Calculations on Cl_Se-Mo_W in 2H-tungsten diselenide (2H polytype, experimental lattice constants, charge state +1) with r²SCAN yield a Bader charge on a single Se atom at 2.6 Å from the defect centre of -0.51 e, a 2-atom average of the W net atomic charge (Bader) at 2.6 Å from the defect center of 1.12 e, a 2-atom average of the Se net atomic charge (Bader) at 2.7 Å from the defect center of -0.51 e, a 2-atom average of the W net atomic charge (Bader) at 3.5 Å from the defect center of 1.08 e, a 4-atom average of the Se net atomic charge (Bader) at 3.5 Å from the defect center of -0.52 e and a 4-atom average of the Se net atomic charge (Bader) at 4.2 Å from the defect center of -0.52 e. Calculations on cleavage through a sheet of Se on N sites in the (10-10) plane of AlN (P63mc) (wurtzite structure, 1.62 Se per nm² or 1 per 4 primitive cells of the plane, neutral cell, cut between atomic planes 1.79 Å apart, with Al and N outermost on both sides, with Se in the crystal before cleaving) with r²SCAN yield a Bader charge on Se of -1.63 e, a minimum Se-Al distance of 2.278 Å, a local magnetic moment on Se of 0.00 Bohr magnetons and an elongation along the sheet normal of 0.15 Å. Calculations on Cu_Zn in zinc-blende ZnSe (charge -1, atom: Se with 1 Cu at 2.41 Å and 3 Zn at 2.42 Å, 2.4 Å from the defect) with r²SCAN yield a QTAIM atomic charge of Se in the ground state of -0.77 e and a shift in the QTAIM atomic charge of Se from its value in the defect-free crystal of 0.03 e.